Simulation summary

crystal  symmetry  theory  remark  formation energy from the elements [eV/atom]
Sn2O3  R-3  DFT-LDA  doubtful: it includes the strain energy of another functional's geometry  -1.8